DFT results

[r2SCAN] Cd4SeTe3 (P3m1), on the lattice of Cd4STe3: elastic stiffness c33 = 77.59 GPa, elastic stiffness c44 = 11.15 GPa, Poisson's ratio ν_H in the Hill approximation = 0.373, longitudinal sound velocity v_l (polycrystalline) = 3.369 km s⁻¹, speed of sound (shear waves, polycrystal) = 1.514 km s⁻¹, Debye temperature from elastic constants = 158.9 K
[r2SCAN] Ca2Ni3 (P-3m1): elastic stiffness c33 = 55.07 GPa, elastic stiffness c44 = 8.51 GPa, Poisson's ratio ν_H in the Hill approximation = 0.284
[GFN1-xTB (tight binding)] WTiS4 (P-6m2) (remark: doubtful: it relaxed to a cell whose proportions differ from the given one's by over 8%): elastic stiffness c33 = 83.37 GPa, elastic stiffness c44 = 4.71 GPa, Poisson's ratio ν_H in the Hill approximation = 0.328
[PBEsol] Sc3Ag2In (P4/mmm): elastic stiffness c33 = 104.0 GPa, elastic stiffness c44 = 56.64 GPa, Poisson's ratio ν_H in the Hill approximation = 0.318, longitudinal sound velocity v_l (polycrystalline) = 4.559 km s⁻¹, speed of sound (shear waves, polycrystal) = 2.353 km s⁻¹, Debye temperature from elastic constants = 288.2 K
[r2SCAN] Ga4SbP3 (P63mc): elastic stiffness c33 = 178.0 GPa, elastic stiffness c44 = 40.56 GPa, Poisson's ratio ν_H in the Hill approximation = 0.234, Vickers hardness (empirical model) = 7.499 GPa, longitudinal sound velocity v_l (polycrystalline) = 5.561 km s⁻¹, speed of sound (shear waves, polycrystal) = 3.279 km s⁻¹
[PBEsol] NbTaInC (P-3m1), on the lattice of NbVInC: elastic stiffness c33 = 409.5 GPa, elastic stiffness c44 = 161.1 GPa, Poisson's ratio ν_H in the Hill approximation = 0.277, longitudinal sound velocity v_l (polycrystalline) = 6.103 km s⁻¹, speed of sound (shear waves, polycrystal) = 3.389 km s⁻¹, Debye temperature from elastic constants = 463.0 K
[PBEsol] MgAu5Zn2 (I4/mmm), on the lattice of MgAu5Ag2: elastic stiffness c33 = 116.1 GPa, elastic stiffness c44 = 25.91 GPa, Poisson's ratio ν_H in the Hill approximation = 0.413, longitudinal sound velocity v_l (polycrystalline) = 3.104 km s⁻¹, speed of sound (shear waves, polycrystal) = 1.195 km s⁻¹, Debye temperature from elastic constants = 157.6 K
[PBEsol] Ba2ZrPbO6 (P4/mmm): elastic stiffness c33 = 272.4 GPa, elastic stiffness c44 = 71.11 GPa, Poisson's ratio ν_H in the Hill approximation = 0.257, longitudinal sound velocity v_l (polycrystalline) = 5.840 km s⁻¹, speed of sound (shear waves, polycrystal) = 3.338 km s⁻¹, Debye temperature from elastic constants = 446.8 K
[r2SCAN+D3(BJ)] SbSeBr (P63mc), on the lattice of SbSeCl: elastic stiffness c33 = 53.41 GPa, elastic stiffness c44 = 18.97 GPa, Poisson's ratio ν_H in the Hill approximation = 0.300
[r2SCAN] Mg4Pd3Cu (R-3m): elastic stiffness c33 = 174.2 GPa, elastic stiffness c44 = 27.23 GPa, Poisson's ratio ν_H in the Hill approximation = 0.355, longitudinal sound velocity v_l (polycrystalline) = 4.641 km s⁻¹, speed of sound (shear waves, polycrystal) = 2.203 km s⁻¹, Debye temperature from elastic constants = 295.1 K
[r2SCAN] CdH12TeO9 (R3): elastic stiffness c33 = 42.17 GPa, elastic stiffness c44 = 5.44 GPa, Poisson's ratio ν_H in the Hill approximation = 0.365, longitudinal sound velocity v_l (polycrystalline) = 3.969 km s⁻¹, speed of sound (shear waves, polycrystal) = 1.832 km s⁻¹, Debye temperature from elastic constants = 290.5 K
[LDA] RbBrF6 (R-3m): elastic stiffness c33 = 52.15 GPa, elastic stiffness c44 = 11.29 GPa, Poisson's ratio ν_H in the Hill approximation = 0.329, longitudinal sound velocity v_l (polycrystalline) = 3.657 km s⁻¹, speed of sound (shear waves, polycrystal) = 1.847 km s⁻¹, Debye temperature from elastic constants = 250.5 K
[HSE06] Ba2Pd6SiAs (R-3m): elastic stiffness c33 = 122.2 GPa, elastic stiffness c44 = 20.98 GPa, Poisson's ratio ν_H in the Hill approximation = 0.376, longitudinal sound velocity v_l (polycrystalline) = 3.925 km s⁻¹, speed of sound (shear waves, polycrystal) = 1.750 km s⁻¹, Debye temperature from elastic constants = 211.7 K
[r2SCAN] RuIn2 (I4/mcm), on the lattice of RuSn2: elastic stiffness c33 = 167.6 GPa, elastic stiffness c44 = 70.79 GPa, Poisson's ratio ν_H in the Hill approximation = 0.152, longitudinal sound velocity v_l (polycrystalline) = 4.155 km s⁻¹, speed of sound (shear waves, polycrystal) = 2.662 km s⁻¹, Debye temperature from elastic constants = 323.1 K
[PBEsol] SrCu2GeSb2 (P-3m1), on the lattice of SrCu2SnSb2: elastic stiffness c33 = 33.74 GPa, elastic stiffness c44 = 17.53 GPa, Poisson's ratio ν_H in the Hill approximation = 0.329, longitudinal sound velocity v_l (polycrystalline) = 3.203 km s⁻¹, speed of sound (shear waves, polycrystal) = 1.616 km s⁻¹, Debye temperature from elastic constants = 187.3 K
[PBEsol] VCoGe (P4/nmm): elastic stiffness c33 = 295.3 GPa, elastic stiffness c44 = 36.55 GPa, Poisson's ratio ν_H in the Hill approximation = 0.342, longitudinal sound velocity v_l (polycrystalline) = 5.891 km s⁻¹, speed of sound (shear waves, polycrystal) = 2.886 km s⁻¹, Debye temperature from elastic constants = 399.2 K
[PBEsol] Ti2Al2WRu3 (P4mm): elastic stiffness c33 = 281.6 GPa, elastic stiffness c44 = 91.51 GPa, Poisson's ratio ν_H in the Hill approximation = 0.329, longitudinal sound velocity v_l (polycrystalline) = 5.939 km s⁻¹, speed of sound (shear waves, polycrystal) = 3.001 km s⁻¹, Debye temperature from elastic constants = 414.4 K
[PBEsol] Cs4RbAuO2Te (P4/mmm): elastic stiffness c33 = 47.00 GPa, elastic stiffness c44 = 5.82 GPa, Poisson's ratio ν_H in the Hill approximation = 0.319, longitudinal sound velocity v_l (polycrystalline) = 2.550 km s⁻¹, speed of sound (shear waves, polycrystal) = 1.314 km s⁻¹, Debye temperature from elastic constants = 131.7 K
[r2SCAN] Ba2SnBi5 (I4mm): elastic stiffness c33 = 41.27 GPa, elastic stiffness c44 = 17.91 GPa, Poisson's ratio ν_H in the Hill approximation = 0.320, longitudinal sound velocity v_l (polycrystalline) = 2.508 km s⁻¹, speed of sound (shear waves, polycrystal) = 1.291 km s⁻¹, Debye temperature from elastic constants = 131.8 K
[PBEsol] YCdAsO (P4/nmm): elastic stiffness c33 = 103.4 GPa, elastic stiffness c44 = 21.93 GPa, Poisson's ratio ν_H in the Hill approximation = 0.300, longitudinal sound velocity v_l (polycrystalline) = 4.335 km s⁻¹, speed of sound (shear waves, polycrystal) = 2.315 km s⁻¹, Debye temperature from elastic constants = 291.6 K
[r2SCAN+D3(BJ)] IrSeF (P3m1), on the lattice of IrSF: elastic stiffness c33 = 91.52 GPa, elastic stiffness c44 = 37.16 GPa, Poisson's ratio ν_H in the Hill approximation = 0.325
[r2SCAN] La2Y2Ge2O (I4/mmm): elastic stiffness c33 = 133.2 GPa, elastic stiffness c44 = 28.57 GPa, Poisson's ratio ν_H in the Hill approximation = 0.271, longitudinal sound velocity v_l (polycrystalline) = 4.761 km s⁻¹, speed of sound (shear waves, polycrystal) = 2.669 km s⁻¹, Debye temperature from elastic constants = 304.8 K
[PBEsol] SrAg2S2 (I4/mmm): elastic stiffness c33 = 114.9 GPa, elastic stiffness c44 = 7.60 GPa, Poisson's ratio ν_H in the Hill approximation = 0.373, longitudinal sound velocity v_l (polycrystalline) = 3.987 km s⁻¹, speed of sound (shear waves, polycrystal) = 1.794 km s⁻¹, Debye temperature from elastic constants = 220.2 K
[HSE03] BaSr3Pd (I4mm): elastic stiffness c33 = 20.52 GPa, elastic stiffness c44 = 9.08 GPa, Poisson's ratio ν_H in the Hill approximation = 0.224, longitudinal sound velocity v_l (polycrystalline) = 2.794 km s⁻¹, speed of sound (shear waves, polycrystal) = 1.666 km s⁻¹, Debye temperature from elastic constants = 150.5 K